Calculated properties

## Q³ α-cristobalite SiO2(101) surface (4.9 SiOH nm⁻²), band of the symmetric Ru-C stretch of CH bonded to two C and Ru (one mode per cell) at the reacting site before the step O-Ru(C5H5)* + H2O + H2O → O-Ru(OH)* + CpH + H2O (earlier: RuCp2 binds at O-H and loses Cp as CpH), 1.6 nm² supercell
r²SCAN+rVV10 results
remark: less sure, as it couples to atoms that were held
share of the named motion in the band: 67 %